La2PtGe in P2_1/m, N_i defect; DFT (r2SCAN) (remark: in a cell of 16 atoms); binding energy of one added N atom: 1.14 eV; volume that one added N atom takes up: 11.0 Å³
Ca46Sc3Al17 in P1, N_i defect; DFT (r2SCAN); binding energy of one added N atom: 4.12 eV; volume that one added N atom takes up: -3.0 Å³; change of the cell's net moment with one N atom added: 0.72 μB
Mg3Ni20B6 in Fm-3m, N_i defect; DFT (r2SCAN); binding energy of one added N atom: -1.13 eV; volume that one added N atom takes up: 10.4 Å³; change of the cell's net moment with one N atom added: 0.00 μB
Sc15Ga5Sn4 in Cmcm, interstitial N; DFT (r2SCAN); binding energy of one added N atom: 3.75 eV; volume that one added N atom takes up: -5.3 Å³; change of the cell's net moment with one N atom added: 0.22 μB
Ti3Si2 in P6_3mc, N_i defect; DFT (LDA); binding energy of one added N atom: 4.52 eV; volume that one added N atom takes up: -1.8 Å³; change of the cell's net moment with one N atom added: 0.00 μB
Y2Sc3RuSn2 in P4/mmm, N_i defect; DFT (r2SCAN); binding energy of one added N atom: 4.27 eV; volume that one added N atom takes up: -3.9 Å³; change of the cell's net moment with one N atom added: 0.62 μB
NaAl3 in P6_3/mmc, N_i defect; DFT (r2SCAN); binding energy of one added N atom: 1.44 eV; volume that one added N atom takes up: 3.0 Å³; change of the cell's net moment with one N atom added: 0.00 μB
CaAl3 in P6_3/mmc, N_i defect; DFT (r2SCAN); binding energy of one added N atom: 1.65 eV; volume that one added N atom takes up: 1.8 Å³; change of the cell's net moment with one N atom added: 0.00 μB
YbAl3 in P63/mmc, interstitial N; DFT (r2SCAN); binding energy of one added N atom: 1.47 eV; volume that one added N atom takes up: 4.3 Å³; change of the cell's net moment with one N atom added: 0.00 μB
Zr25Pd3Ge12 in Ama2, N_i defect; DFT (r2SCAN); binding energy of one added N atom: 4.36 eV; volume that one added N atom takes up: -1.2 Å³; change of the cell's net moment with one N atom added: 0.78 μB
Ti20Ga7Sn8 in Cmcm, interstitial N; DFT (r2SCAN); binding energy of one added N atom: 4.13 eV; volume that one added N atom takes up: -1.2 Å³; change of the cell's net moment with one N atom added: 0.00 μB
Sc3Si2 in P63mc, interstitial N; DFT (r2SCAN); binding energy of one added N atom: 3.59 eV; volume that one added N atom takes up: -1.9 Å³; change of the cell's net moment with one N atom added: 0.00 μB
Ni20Ga3B6 in Fm-3m, N_i defect; DFT (r2SCAN); binding energy of one added N atom: -1.76 eV; volume that one added N atom takes up: 8.3 Å³; change of the cell's net moment with one N atom added: 0.00 μB
Sr3LaAl8 in Pmm2, N_i defect; DFT (r2SCAN); binding energy of one added N atom: 1.94 eV; volume that one added N atom takes up: 8.0 Å³; change of the cell's net moment with one N atom added: -1 μB
Ti15Ga5Sn4 in Cmcm, interstitial N; DFT (r2SCAN); binding energy of one added N atom: 3.97 eV; volume that one added N atom takes up: -3.4 Å³; change of the cell's net moment with one N atom added: 0.06 μB
Sc3PdAl2 in Fd-3m, N_i defect; DFT (r2SCAN); binding energy of one added N atom: 4.52 eV; volume that one added N atom takes up: -3.1 Å³; change of the cell's net moment with one N atom added: -2.3 μB
Hf3Ni2Si3 in Cmcm, N_i defect; DFT (r2SCAN) (remark: in a cell of 32 atoms); binding energy of one added N atom: 1.47 eV; volume that one added N atom takes up: 6.5 Å³
Ca4Ga in Pbcm, interstitial N; DFT (r2SCAN) (remark: in a cell of 20 atoms); binding energy of one added N atom: 2.63 eV; volume that one added N atom takes up: -20.2 Å³
Sc6Pd6CuAl16 in Fm-3m, interstitial N; DFT (r2SCAN); binding energy of one added N atom: 4.59 eV; volume that one added N atom takes up: -4.3 Å³; change of the cell's net moment with one N atom added: -5.79 μB
Er4Mg3Si2 in P2/m, N_i defect; DFT (r2SCAN) (remark: 4f moments left out); binding energy of one added N atom: 3.16 eV; volume that one added N atom takes up: -0.7 Å³; change of the cell's net moment with one N atom added: 0.00 μB
LaTh3Al8 in P6/mmm, N_i defect; DFT (r2SCAN); binding energy of one added N atom: 1.49 eV; volume that one added N atom takes up: -1.9 Å³; change of the cell's net moment with one N atom added: 0.00 μB
Y3Ni2Si3 in Cmcm, N_i defect; DFT (r2SCAN) (remark: in a cell of 32 atoms); binding energy of one added N atom: 1.42 eV; volume that one added N atom takes up: 6.6 Å³